Task: estimate the r2SCAN meta-GGA result for V₂InAgO₆ in Cmcm, No. 63.
Answer: magnetic moment 0.00 Bohr magnetons per atom

Q: What does DFT-LDA give for MnPdPtCo in Pmmm, No. 47 (-1.6% uniaxial strain along [010])?
A: The magnetic moment is 0.00 Bohr magnetons per atom.

Task: estimate the DFT (PBE) result for Ni₃Pd₃FeMn in Amm2, No. 38 (-0.75% uniaxial strain along [010]).
Answer: magnetic moment 1.20 Bohr magnetons per atom

Q: What does DFT (PBE) give for Al₂TiRu in Fm3̄m, No. 225 (on the lattice of RuNiAl2)?
A: The magnetic moment is 0.11 Bohr magnetons per atom.

Q: What does PBE+U give for CuMn₃P₄O₁₆ in Pm, No. 6?
A: The magnetic moment is 0.50 Bohr magnetons per atom.

Q: What does DFT (PBEsol) give for SrMnCO2 in Pmmm (+2% uniaxial strain along [100])?
A: The magnetic moment is 0.00 Bohr magnetons per atom.

Q: What does r2SCAN meta-GGA give for BiRuSr₂O₆ in Fm3̄m, No. 225 (remark: not the ground state)?
A: The magnetic moment is 0.30 Bohr magnetons per atom.

Task: estimate the PBE+U result for GdFe4Ge2 in Pnnm.
Answer: magnetic moment 0.17 Bohr magnetons per atom

Task: estimate the DFT (PBEsol) result for Nd2ZnVO6 in P4/mmm.
Answer: magnetic moment 0.69 Bohr magnetons per atom

Q: What does PBE+U give for Gd2EuPd9As6 in C2/m?
A: The magnetic moment is 0.40 Bohr magnetons per atom.

Q: What does DFT (PBE) give for TiVO4 in Pmc21 (+2% biaxial strain in the (001) plane)?
A: The magnetic moment is 0.17 Bohr magnetons per atom.

Task: estimate the RPBE result for PtCo3GeS2 in R-3m (on the lattice of PtCo3SnS2).
Answer: magnetic moment 0.47 Bohr magnetons per atom

Q: What does DFT (PBEsol) give for Ir₃Cr in Pm3̄m, No. 221?
A: The magnetic moment is 0.28 Bohr magnetons per atom.

Task: estimate the r2SCAN meta-GGA result for Fe₂NaCs₃F₈ in C2, No. 5.
Answer: magnetic moment 0.57 Bohr magnetons per atom

Q: What does DFT (PBE) give for lithium manganese silicate (Li₂MnSiO₄) in Fmm2, No. 42?
A: The magnetic moment is 0.00 Bohr magnetons per atom.

Q: What does HSE06 hybrid DFT give for HgMnS₂ in P4̄m2, No. 115 (remark: not the ground state)?
A: The magnetic moment is 1.25 Bohr magnetons per atom.